r²SCAN predicts that orthorhombic Ag<sub>2</sub>CoSc<sub>5</sub> (Pbam) has a nearest neighbours (Sc–Co) of 2.49 Å and a nearest neighbours (Sc–Ag) of 2.80 Å.
r²SCAN predicts that BaSrB12 (Fm-3m) has a nearest neighbours (B–B) of 1.73 Å, a nearest neighbours (Ba–B) of 3.11 Å and a nearest neighbours (Sr–B) of 3.11 Å.
r²SCAN gives SrNi4Al8 (I4/mmm) a nearest neighbours (Ni–Al) of 2.52 Å and a nearest neighbours (Sr–Al) of 3.00 Å.
r²SCAN predicts that tetragonal AlGa<sub>2</sub>ZnLa (I-4m2) has a nearest neighbours (Ga–Ga) of 2.50 Å, a nearest neighbours (Ga–Al) of 2.59 Å, a nearest neighbours (Zn–Ga) of 2.59 Å and a nearest neighbours (La–Ga) of 3.29 Å.
r²SCAN gives rhombohedral HfMgBi<sub>2</sub>O<sub>6</sub> (R3) a nearest neighbours (Hf–O) of 2.02 Å, a nearest neighbours (Mg–O) of 2.06 Å and a nearest neighbours (Bi–O) of 2.25 Å.
r²SCAN gives tetragonal RhZrCa (P4/nmm) a nearest neighbours (Zr–Rh) of 2.65 Å and a nearest neighbours (Ca–Rh) of 3.11 Å.
r²SCAN predicts that tetragonal Sn<sub>2</sub>Pt<sub>9</sub>Hf (P4/mmm) has a nearest neighbours (Hf–Pt) of 2.81 Å, a nearest neighbours (Pt–Pt) of 2.81 Å and a nearest neighbours (Pt–Sn) of 2.84 Å.
r²SCAN+rVV10 predicts that rhombohedral HfSc<sub>3</sub>Tl<sub>3</sub>Te<sub>8</sub> (R-3m) has a nearest neighbours (Hf–Te) of 2.92 Å, a nearest neighbours (Sc–Te) of 2.92 Å and a nearest neighbours (Tl–Te) of 3.39 Å.
r²SCAN gives hexagonal AlZnY (P-6m2) a nearest neighbours (Zn–Al) of 2.57 Å and a nearest neighbours (Y–Zn) of 3.14 Å.
r²SCAN predicts that monoclinic RuW<sub>3</sub>V<sub>6</sub> (P2<sub>1</sub>/m) has a nearest neighbours (V–Ru) of 2.59 Å, a nearest neighbours (V–V) of 2.59 Å and a nearest neighbours (V–W) of 2.59 Å.
r²SCAN+rVV10 gives monoclinic LiNaCsSb (P2<sub>1</sub>/m) a nearest neighbours (Li–Sb) of 2.80 Å, a nearest neighbours (Na–Li) of 3.09 Å and a nearest neighbours (Cs–Li) of 3.58 Å.
r²SCAN predicts that monoclinic Au<sub>3</sub>Sr<sub>6</sub>N (P2<sub>1</sub>/c) has a nearest neighbours (Sr–N) of 2.60 Å and a nearest neighbours (Sr–Au) of 3.09 Å.
r²SCAN gives orthorhombic Au<sub>14</sub>GeSb (Amm2) a nearest neighbours (Au–Ge) of 2.88 Å, a nearest neighbours (Au–Au) of 2.91 Å and a nearest neighbours (Au–Sb) of 2.92 Å.
r²SCAN predicts that monoclinic Y<sub>2</sub>TeO<sub>6</sub> (P2<sub>1</sub>/c) has a nearest neighbours (Te–O) of 1.90 Å and a nearest neighbours (Y–O) of 2.22 Å.
r²SCAN+rVV10 predicts that triclinic C<sub>14</sub>H<sub>13</sub>BClF<sub>2</sub>N<sub>3</sub>O (P-1) has a nearest neighbours (C–H) of 1.08 Å, a nearest neighbours (C–N) of 1.32 Å, a nearest neighbours (C–O) of 1.33 Å, a nearest neighbours (C–C) of 1.36 Å, a nearest neighbours (B–F) of 1.38 Å and a nearest neighbours (C–Cl) of 1.73 Å.
r²SCAN predicts that monoclinic ordered Cs<sub>1.5</sub>Rb<sub>0.5</sub>ZnSn (Pm) has a nearest neighbours (Zn–Sn) of 2.57 Å, a nearest neighbours (Rb–Zn) of 3.85 Å and a nearest neighbours (Cs–Zn) of 3.86 Å.